With PBEsol+D3, we obtain for a (11-20)-oriented Ga2AlP2As surface (P3m1, no. 156) (5.9 Å thick layer) an ionization potential of 5.35 eV. With revPBE+D3(BJ), we obtain for a sheet of In2SeS (P-3m1) (1 layer) (remark: doubtful) an ionization potential of 6.02 eV. Calculations on the (001) surface of AgTcO4 (I41/a) (8.3 Å film) with GGA-PBE yield an ionization potential of 6.86 eV. With HSE03, we obtain for the (11-20) surface of MgZnO2 (P3m1) (9.8 Å film) an ionization potential of 6.73 eV.